1. monoclinic Li2ZrO3, (010) face, 9.1-Å-thick slab: r2SCAN electron affinity χ 2.2 eV
2. HfZr3O8 [P-4m2]: PBEsol theoretical largest gap near E_F 4.100 eV, theoretical energy gap between occupied and unoccupied states 4.100 eV